CaHfBr6 (Pmma) / SevenNet-0+D3(BJ) (machine-learned potential) / compression modulus: 24 GPa